Calculated properties

Within r2SCAN meta-GGA, a monovacancy in diamond cubic silicon (Fd-3m, no. 227) (total spin moment of 1 μB in the -1 charge state and 0 μB in the -2 charge state) (remark: the spin is unsure; a lower electronic state was found; one vibration describes it poorly; such barriers missed their lab check, and real ones can be far lower) is found to have a classical capture barrier from the configuration-coordinate curves (electron capture at charge -1) of 0.10 eV. SiMe3Cl adsorbed on GaN(0001), with OH on three in four of the top Ga atoms and H2O on the rest (coverage 0.95 per nm², reacted: split into SiC3H10O (with OH from the surface, unbound) and Cl (on Ga), 1 Si-Cl bond opened) was studied in HSE06-D3//r²SCAN+rVV10 (remark: not checked against measurements; the slab has an unscreened polarization field; the surface is metastable, as it has a lower form; other products may be lower), where its reactive adsorption energy from the gas (negative if exothermic) equals -1.43 eV. Within LAK on r²SCAN geometries, an O atom (bonded to 1 In, 1 Ga and 1 Zn at 1.83 to 2.14 Å) in low-density non-crystalline InGaZnO4 (mass density 5.24 g/cm³) (defect-free, melt-quenched sample 3) (remark: such values missed their lab check; a learned potential made the glass) is found to have a quadrupole coupling C_Q of ¹⁷O of 4.29 MHz. Mo(NH)(CO)* → Mo(NH)* + CO* on the Mo/N-terminated β-Mo2N(001) surface was studied in harmonic transition-state theory on optB88-vdW//rev-vdW-DF2 (remark: the same calculation in rev-vdW-DF2 missed its lab check on barriers; the program warned about an electronic state; an earlier saddle may be higher), where its log10 of the backward rate constant in s⁻¹ (300 °C, per site at unit coverages) equals 10.9. Within r²SCAN+rVV10, TiO2 in the α-PbO2 structure with 7 Ti replaced by Sn in a cell of 8 formula units (C2, one SQS, σij = 0) (remark: not checked against measurements; the α-PbO2-type cell's phonons weren't tested) is found to have a mean bond length of Sn of 2.061 Å, an effective coordination number of Sn of 5.9, a mean bond length of Ti of 1.969 Å and an effective coordination number of Ti of 5.8. the P_Sc defect in the topmost plane of the Sc-terminated (010) surface of ScSi (axes c < a < b, P relaxes off the site) was studied in rev-vdW-DF2 (remark: run without spin, though it may be magnetic; metastable, as the impurity lies over 1 eV lower away from the site), where its height of P above the clean surface's top atoms equals 0.72 Å, its displacement of P from the lattice site equals 1.61 Å, its distance from P to the nearest Si equals 2.32 Å, its distance from P to the nearest Sc equals 2.53 Å, its Bader charge of P equals -1.06 e and its largest displacement of a host atom equals 0.22 Å. the reaction of adsorbed N,N'-dimethylacetamidinate with adsorbed N2H4 to give adsorbed N,N'-dimethylacetamidine and adsorbed NH2NH on Ru(10-11) (HMe-amd: N,N'-dimethylacetamidine, Me-amd: N,N'-dimethylacetamidinate) was studied in harmonic transition-state theory on optB88-vdW//rev-vdW-DF2 (remark: the same calculation in rev-vdW-DF2 missed its lab check on barriers), where its log10 of the forward rate constant in s⁻¹ (200 °C, per site at unit coverages) equals 6.3, its log10 of the forward rate constant in s⁻¹ (300 °C, per site at unit coverages) equals 7.3, its log10 of the forward rate constant in s⁻¹ (400 °C, per site at unit coverages) equals 8.0 and its log10 of the backward rate constant in s⁻¹ (300 °C, per site at unit coverages) equals 4.8. Within rev-vdW-DF2//r²SCAN+rVV10, the reaction RuO4 → RuO4 (which only trades O with the surface, and is left with no bond to it) on amorphous SiO2 with 4.1 Si-CH3 groups/nm² (in-plane cell area 1.45 nm²) (remark: r2SCAN+rVV10 missed its lab check on barriers; a lower path may exist; a lower, reacted state exists; may include the release of crowding strain; one patch of a glass that a learned potential made; the saddle may be that of another motion; the slab may have a lower form) is found to have an activation barrier (from the adsorbed state) of 2.42 eV. the electron-impact fragmentation of AlF(NH2) gas into the positive ion AlF⁺ and the negative ion NH2⁻ was studied in PBE0-D3(BJ)//ωB97X-D3(BJ) (remark: not checked against measurements), where its thermochemical threshold energy at 0 K equals 11.44 eV. Within r²SCAN+rVV10, the reaction [C5H7O2]* + Mo(C6H6)2 → [C5H7O2]Mo(C6H6)* + C6H6 at a full inhibitor layer of acetylacetone (enol) (bound by Hacac + NH2* → C5H7O2* + NH3; 3.4 per nm²), less one molecule per cell, on NH2/NH-terminated amorphous Si3N4 (4.3 NH2/nm², 4.3 NH/nm²) (in-plane cell area 1.16 nm²) (remark: not checked against measurements; a structure isn't fully relaxed; its edge-sharing tetrahedra may be unusually reactive; one patch of a glass that a learned potential made; the slab has a lower form) is found to have a reaction energy (from the separated reactants to the separated products) of 0.41 eV. Within r²SCAN+rVV10, the reaction O(surface) + 2 HCl(g) → 2 Cl(surface) + H2O(g) on initially bare NiO(100), after replacing 5.8 O per nm² by 2 Cl each (1.38 nm² cell) (remark: not checked against measurements; a rebuilt layer, which a real surface needn't reach) is found to have a mean reaction energy (from zero up to this coverage) of -1.51 eV and a mean reaction energy (from 2.9 per nm² up to this coverage) of -1.51 eV. *SiI2N(CH3)2 → *SiIN(CH3)2 + *I on t-MoSi2(112) (tetragonal phase, Si-terminated) was studied in harmonic transition-state theory on optB88-vdW//rev-vdW-DF2 (remark: the same calculation in rev-vdW-DF2 missed its lab check on barriers; the saddle has no imaginary mode on a rigid slab), where its log10 of the forward rate constant in s⁻¹ (200 °C) equals 12.0, its log10 of the forward rate constant in s⁻¹ (300 °C) equals 12.1, its log10 of the forward rate constant in s⁻¹ (400 °C) equals 12.1 and its log10 of the backward rate constant in s⁻¹ (300 °C, per site at unit coverages) equals 9.4. Within r²SCAN+rVV10, GeH4 adsorbed on Ir(111)-(2×2)-O with 0.25 ML O in fcc hollows (non-dissociative adsorption, θ = 0.98 nm⁻²) (remark: not checked against measurements; at best metastable, as a reacted form is lower in r2SCAN+rVV10) is found to have an adsorption energy (negative if bound) of -0.32 eV. Within HSE06 on r²SCAN+rVV10 geometries, cerium-doped Hf0.5Zr0.5O2, antipolar orthorhombic phase (Pbca), dopant concentration 6.25% of cation sites (coherent with the (001) plane of the polar phase at -2% biaxial strain, in its own most stable orientation, one SQS supercell (Hf15Zr15Ce2O64)) (remark: not checked against measurements) is found to have a highest filled level relative to the polar Pca21 film's (aligned at the anions) of -0.16 eV and a lowest empty level relative to the polar Pca21 film's (aligned at the anions) of -0.14 eV. Within DD-r²SCAN, Ta on the Si site in zincblende SiGe (F-43m, no. 216) (ordered alloy, lowest-energy configuration for each charge state) (remark: not checked against measurements) is found to have a transition level above valence band (0/-1) of 0.55 eV, a pressure coefficient of the transition level's height above the valence band (0/-1) of 2 meV/GPa and a pressure coefficient of the transition level's depth below the conduction band (0/-1) of -19 meV/GPa. A C atom (bonded to F and 2 C, and to Rh of the surface; one of 2 alike) of intact adsorbed hexafluorobutadiene on bare Rh(111) (coverage 1.01 per nm²) was studied in PBEsol ΔSCF on r²SCAN+rVV10 geometries (remark: not checked against measurements), where its core-level C 1s binding-energy shift (relative to C bonded to 2 C and F in gaseous C4F6, after adding the adsorbate-free surface's work function) equals -3.32 eV. Within r²SCAN + harmonic transition-state theory, a dangling bond on an N atom bonded to two Si and one Ga, near Si3N4/polar-GaN interfaces (1.1 Å into the amorphous Si3N4 from interface 1, the Ga face, (0001), of GaN against Si3N4, total charge 0, reaction: N-H → bare N + H on a nearby anion) (remark: one path at one site in one model; only H's modes are counted; no tunnelling; not checked against measurements) is found to have a kinetic isotope effect on the forward rate, hydrogen over deuterium (at 125 °C) of 3.8, a kinetic isotope effect on the forward rate, hydrogen over deuterium (at 400 °C) of 2.3, a kinetic isotope effect on the reverse rate, hydrogen over deuterium (at 125 °C) of 3.6 and a kinetic isotope effect on the reverse rate, hydrogen over deuterium (at 400 °C) of 2.2. Within HSE06 on r²SCAN+rVV10 geometries, a 3-layer stack of MoSi2N4 in AbBcBbA BcCaCcB CbBaBbC stacking (stacking written from the bottom layer up, anion sites capitalized) (remark: not checked against measurements) is found to have a theoretical band gap of 2.24 eV. gaseous MoCl2(PMe3)2 (name: dichlorobis(trimethylphosphine)molybdenum) was studied in B2GP-PLYP-D3(BJ)//ωB97X-D3(BJ) (remark: a ground state's spin is unsure), where its electronic energy of the triplet relative to the quintet equals -0.11 eV. Within rev-vdW-DF2, atomic O on the Al-terminated θ-CuAl2(001) surface (lowest-energy site at a coverage of 1.4 O/nm²) (remark: this method missed its lab check on pure metals) is found to have an adsorption energy (O taken from gaseous H2O minus H2, negative if exothermic) of -2.11 eV. Within r2SCAN meta-GGA, the complex formed by a Zn vacancy and F on the O site in wurtzite zinc(II) oxide (charge -1, atom: F with 3 Zn at 2.04 to 2.05 Å, part of the defect) is found to have a Bader charge of F (ground state) of -0.78 e. Within r2SCAN meta-GGA, HfCuSi (Pnma, no. 62) (c > a > b) is found to have a lattice constant a of 6.418 Å, a lattice constant b of 3.877 Å and a lattice constant c of 7.222 Å. The C interstitial in ScAl7N8 (Cm, no. 8) (ordered compound, μi set to the pure elements) was studied in HSE06 hybrid DFT (remark: a lower state may be missing; not checked against measurements), where its formation energy with Fermi level in mid gap equals 5.30 eV, its most stable charge with Fermi level in mid gap equals 1 e, its formation energy with Fermi level at valence band top (charge +4) equals -2.15 eV, its formation energy with Fermi level at valence band top (charge +3) equals -1.07 eV, its formation energy with Fermi level at valence band top (charge +2) equals 0.31 eV and its formation energy with Fermi level at valence band top (charge +1) equals 2.61 eV. Within r2SCAN meta-GGA, a free-standing 0.43 nm diameter [110] nanowire of W (Im-3m) (4 atoms per repeat) is found to have a density of states at the Fermi level of 0.700 states/(eV atom).